{"compound": "NbWS2Se2", "system": "sheet", "method": "PBE", "density of electronic states g(E) within roughly 0.2 eV on either side of the Fermi level [states/eV per atom]": 0.519}
{"compound": "CuInPt2", "space_group": "No. 123", "system": "+1% uniaxial strain along [100]", "method": "PBE", "density of electronic states g(E) within roughly 0.2 eV on either side of the Fermi level [states/eV per atom]": 0.270, "E_strain [meV/atom]": 0.526, "σ_uniaxial (tensile > 0) [GPa]": 1.157}
{"compound": "NiSi2Ti", "space_group": "No. 123", "system": "+1.6% uniaxial strain along [001]", "method": "rSCAN", "density of electronic states g(E) within roughly 0.2 eV on either side of the Fermi level [states/eV per atom]": 0.465, "mean carrier speed at the Fermi energy [10⁵ m/s]": 4.442}
{"compound": "Hf3N4Zr", "space_group": "No. 12", "system": "-1% uniaxial strain along [001]", "method": "rev-vdW-DF2", "density of electronic states g(E) within roughly 0.2 eV on either side of the Fermi level [states/eV per atom]": 0.294}
{"compound": "Co2Pd", "space_group": "No. 71", "method": "PBE", "density of electronic states g(E) within roughly 0.2 eV on either side of the Fermi level [states/eV per atom]": 1.101, "mean carrier speed at the Fermi energy [10⁵ m/s]": 2.903, "spin polarization near the Fermi level [%]": -75.82, "maximum spin magnetic moment on a single atom [Bohr magnetons]": 1.792}
{"compound": "hexagonal close-packed Zn", "system": "at 8 GPa", "method": "vdW-DF-cx", "density of electronic states g(E) within roughly 0.2 eV on either side of the Fermi level [states/eV per atom]": 0.168, "mean carrier speed at the Fermi energy [10⁵ m/s]": 14.60}
{"compound": "BaPb", "space_group": "No. 63", "system": "+0.8% biaxial strain in the (001) plane", "method": "PBEsol", "density of electronic states g(E) within roughly 0.2 eV on either side of the Fermi level [states/eV per atom]": 0.447, "E_strain [meV/atom]": 0.922, "half-trace of the in-plane stress tensor (compression negative) [GPa]": 0.438}
{"compound": "V3B2", "space_group": "P4/mbm", "system": "+1.5% shear strain between [001] and [100]", "method": "PBEsol", "density of electronic states g(E) within roughly 0.2 eV on either side of the Fermi level [states/eV per atom]": 0.365, "E_strain [meV/atom]": 1.509, "shear stress [GPa]": 3.352}